First-principles data

1. tetragonal CuNiZr4 (310) surface in I422, no spin: DFT-r2SCAN electron work function 3.71 eV
2. orthorhombic Mo3W2Si3 (010) surface in Ibam: DFT-r2SCAN electron work function 4.06 eV
3. Hg2SiF5 in P21/m, (10-1) surface: r2SCAN+rVV10 electron work function 6.59 eV
4. trigonal YCa2Se3 (10-12) surface in P-3m1: DFT-r2SCAN electron work function 2.32 eV
5. tetragonal Ga2Au2Sr (111) surface in P4/nmm: DFT-r2SCAN electron work function 3.66 eV
6. orthorhombic SnPd2Ba2 (001) surface in Immm: r2SCAN+rVV10 electron work function 1.88 eV
7. hexagonal Fe6Si2B (10-10) surface in P-62m: DFT-r2SCAN electron work function 4.70 eV
8. orthorhombic MoYC2 (100) surface in Pnma: DFT-r2SCAN electron work function 4.09 eV
9. tetragonal MnTi2B2 (201) surface in P4/mbm, no spin: DFT-r2SCAN electron work function 4.38 eV
10. trigonal Hf6CN2 (0001) surface in P-31m: DFT-r2SCAN electron work function 4.72 eV
11. monoclinic ZnCaLi (20-1) surface in C2/m: DFT-r2SCAN electron work function 2.79 eV
12. ScNiSn in Pnma, (201) surface, no spin: DFT-r2SCAN electron work function 3.89 eV
13. cubic Ga3Dy (210) surface in Pm-3m: DFT-r2SCAN electron work function 3.34 eV
14. Ti2SiC in P63/mmc, (10-10) surface: DFT-r2SCAN electron work function 4.11 eV
15. rhombohedral Al3ZnSc4 (11-20) surface in R-3m: DFT-r2SCAN electron work function 3.93 eV
16. triclinic Pd13Ge2 (131) surface in P-1: r2SCAN+rVV10 electron work function 5.05 eV
17. monoclinic Zn6Rh (010) surface in C2/c: r2SCAN+rVV10 electron work function 4.47 eV
18. monoclinic Sr3Ge2N2 (20-1) surface in P21/m: DFT-r2SCAN electron work function 2.86 eV
19. orthorhombic Sc2SiSe (010) surface in Cmcm: r2SCAN+rVV10 electron work function 3.54 eV
20. trigonal Ni2CaLiGe2 (0001) surface in P-3m1, no spin: DFT-r2SCAN electron work function 2.20 eV
21. monoclinic Hf3Sc2N4 (101) surface in C2/m: DFT-r2SCAN electron work function 2.88 eV
22. tetragonal Zn2Cu5Ge (112) surface in I4/mmm: DFT-r2SCAN electron work function 4.52 eV
23. TaNi4P2 in P42/mnm, (310) surface, no spin: DFT-r2SCAN electron work function 4.89 eV
24. tetragonal ZnV (100) surface in P4/mmm: DFT-r2SCAN electron work function 4.42 eV
25. Sc3Zr2N4 in C2/m, (010) surface: DFT-r2SCAN electron work function 2.59 eV
26. hexagonal Pb3BaLi2 (11-21) surface in P6/mmm: DFT-PBEsol electron work function 3.54 eV
27. tetragonal titanium(III) oxyfluoride (TiOF) in P4/mmm, (110)-oriented surface: r2SCAN+rVV10 electron work function 2.84 eV
28. Sc3AgGa2 in P-3m1, (11-20) surface: DFT-r2SCAN electron work function 3.96 eV
29. cubic HgCs2AsBr6 (110) surface in Fm-3m: r2SCAN+rVV10 electron work function 4.99 eV
30. MnCo2Al4 in P4/mmm, (101) surface: DFT-r2SCAN electron work function 4.28 eV
31. orthorhombic Ga8Rh3Y3 (001) surface in Immm: DFT-r2SCAN electron work function 3.99 eV
32. Mn5Fe in Cmmm, (010) surface: DFT-r2SCAN electron work function 4.04 eV